Relaxed structures from a DFT study of a free-standing (001) film of 6 cation layers cut from tetragonal (P42/nmc) Hf0.5Zr0.5O2; indexed on a 3.6 × 3.6 × 5.2 Å cell, Hf and Zr in alternate planes, with 3 H2O taken up on each face per 26 Å² cell

They can include metastable forms, forms that only their symmetry keeps from distorting, and reference structures, such as a clean host or a free molecule. Many lattices were held, and may come from another functional. Learned potentials proposed many of the starting structures, and made any amorphous part.

A film (12 H, 6 Hf, 30 O and 6 Zr atoms), relaxed in r2SCAN+rVV10:
54
Lattice="5.0628 0 0 0 5.0632 0 0 0 34.7" pbc="T T F"
H 4.866 1.608 7.005
O 3.927 1.536 7.204
H 3.795 0.609 7.585
H 3.303 3.716 7.807
O 3.467 4.393 8.476
H 3.731 1.985 8.736
H 0.372 3.497 8.981
H 1.822 0.869 9.188
O 0.99 2.838 9.337
O 3.562 2.076 9.716
O 1.401 0.373 9.902
Zr 2.696 3.831 10.398
Hf 0.14 1.658 10.942
O 4.073 5.022 11.281
O 1.302 3.178 11.908
O 3.798 2.688 12.189
O 1 0.772 12.66
Hf 4.85 4.25 13.13
Zr 2.308 2.049 13.558
O 3.521 0.436 13.973
O 1.214 3.605 14.551
O 3.81 3.129 14.83
O 1.513 1.229 15.366
Zr 2.732 4.695 15.806
Hf 0.195 2.486 16.228
O 4.064 0.881 16.661
O 1.271 4.029 17.209
O 3.781 3.565 17.486
O 0.988 1.649 18.034
Hf 4.857 0.045 18.467
Zr 2.32 2.899 18.889
O 3.539 1.303 19.329
O 1.241 4.465 19.865
O 3.838 3.989 20.145
O 1.53 2.095 20.721
Zr 2.743 0.481 21.137
Hf 0.201 3.344 21.564
O 4.051 1.758 22.035
O 1.253 4.905 22.505
O 3.749 4.416 22.787
O 0.979 2.572 23.413
Hf 4.911 0.872 23.753
Zr 2.356 3.762 24.296
O 3.652 2.158 24.794
O 1.49 0.453 24.977
O 4.062 4.756 25.357
H 3.235 1.663 25.511
H 4.68 4.097 25.714
H 1.323 0.546 25.958
O 1.587 3.201 26.219
H 1.751 3.878 26.887
H 1.264 1.922 27.108
O 1.133 0.994 27.489
H 0.196 0.922 27.695

A film (12 H, 6 Hf, 30 O and 6 Zr atoms), relaxed in r2SCAN+rVV10:
54
Lattice="5.0628 0 0 0 5.0632 0 0 0 35.6" pbc="T T F"
H 3.488 3.362 7.004
O 2.802 3.171 7.651
H 1.76 1.18 8.215
H 1.974 4.678 8.325
H 3.3 2.801 8.428
O 1.528 0.394 8.733
H 4.607 1.21 9.387
O 3.984 1.872 9.715
O 1.405 2.658 10.084
H 2.135 3.34 10.161
O 3.385 4.321 10.461
Zr 2.364 0.912 10.932
Hf 4.805 3.186 11.302
O 0.864 4.861 11.656
O 3.696 1.646 12.331
O 1.188 2.112 12.654
O 4.018 4.028 13.11
Hf 0.135 0.569 13.583
Zr 2.68 2.786 13.991
O 1.469 4.395 14.431
O 3.782 1.243 14.975
O 1.196 1.694 15.301
O 3.536 3.646 15.755
Zr 2.283 0.133 16.27
Hf 4.805 2.373 16.659
O 1.019 3.89 17.197
O 3.734 0.879 17.629
O 1.206 1.234 17.931
O 3.838 3.356 18.361
Hf 0.147 4.771 18.941
Zr 2.644 2.038 19.284
O 1.017 3.197 19.921
O 3.925 0.678 20.252
O 1.384 0.715 20.545
O 3.451 3.07 21.063
Hf 0.14 2.065 21.579
Zr 2.616 4.707 21.896
O 0.846 3.732 22.515
O 3.894 1.013 22.84
O 1.347 1.098 23.151
O 3.36 3.776 23.818
Hf 0.087 4.827 24.235
Zr 2.634 2.02 24.52
O 0.776 3.071 25.168
H 0.119 2.345 25.324
O 4.128 1.066 25.392
O 1.541 0.477 25.696
H 2.175 4.891 26.033
O 2.947 3.074 26.712
H 0.719 1.296 27.063
H 3.733 2.663 27.116
H 2.168 2.776 27.225
O 0.569 1.915 27.823
H 0.565 1.344 28.596
